DFT results

Calculations on IrCu63 (Fm-3m) (no spin) with r²SCAN yield a cell volume per atom of 11.5 Å3/atom.

With B3LYP, we obtain for Ba8Sr7Bi8In8TiO48 (#1) a cell volume per atom of 15.4 Å3/atom.

Calculations on Cr5Rh (#123) with r²SCAN yield a cell volume per atom of 13.2 Å3/atom.

With r²SCAN+rVV10, we obtain for Al7Si16AsO48 (#1) a cell volume per atom of 11.8 Å3/atom.